Calculated properties

La$_{6}$AgAuO$_{12}$ in C2/m was studied in HSE12 (remark: doubtful: it includes the strain energy of another functional's geometry), where its excess enthalpy over a mechanical mixture of P2/m La$_{3}$AgO$_{6}$ and P2/m La$_{3}$AuO$_{6}$ equals -0.137 meV per atom.